Computed values

* 4H-SiC in P63mc, Cl on C's site next to Ti on Si's site, 4H polytype, charge +2, spin 1/2, on the quasi-cubic site of C and the quasi-cubic site of Si, about Cs symmetry, nucleus: Cl with 3 Si at 2.28 to 2.31 Å and 1 Ti at 2.42 Å, part of the defect, 2.42 Å from the atom with the most spin: PBEsol on HSE06 geometries (remark: rough, as it's sensitive to the k-mesh; the isotropic part lacks core polarization; in a test radical the isotropic part was over 25% off the all-electron value) Fermi contact term for ³⁵Cl 11.0 MHz, ³⁵Cl dipolar hyperfine constant T (A∥ = a_iso + 2T) -0.19 MHz
* monoclinic ZrO2 in P21/c, Cl_O-H_i complex, charge -1, spin 1/2, on the O site with 3 Zr at a mean 2.09 Å, about C1 symmetry, nucleus: Cl with 1 H at 2.42 Å, 4 Zr at 2.44 to 2.85 Å and 3 O at 2.55 to 2.77 Å, part of the defect, 2.47 Å from the atom with the most spin: PBEsol on HSE06 geometries (remark: the isotropic part lacks core polarization; in a test radical the isotropic part was over 25% off the all-electron value) Fermi contact term for ³⁵Cl -2.76 MHz, ³⁵Cl dipolar hyperfine constant T (A∥ = a_iso + 2T) -0.48 MHz